SCAN predicts that RbKCs2Te4Se2 in Cm, no. 8 has a CBM effective mass of 0.47 m_e. HISS gives neutral V_Se (site 2 of 4) in Pt5SSe4Te5 in P3m1, no. 156 (45-atom cell) an electronic density of states near the Fermi level (within about 0.4 eV) of 0.200 states/eV per atom. HSE06 gives neutral V_Sb in HfSbTe in C2/m, no. 12 (30-atom cell, from the pure elements) (remark: doubtful: it includes the strain energy of another functional's geometry) a formation energy E_f of 1.58 eV. r²SCAN gives an isolated sheet of ScGeSe3 in Cmc21, no. 36 (1 layer) a theoretical energy gap of 0.00 eV.